{"formula": "MoWVReS8", "sg": "Cm", "xc": "MACE-MPA-0 (machine-learned potential)", "remark": "doubtful: it includes the strain energy of another functional's geometry", "energy of mixing from W2VReS8 and Mo2VReS8 in the Imm2 structure [meV/atom]": -0.608}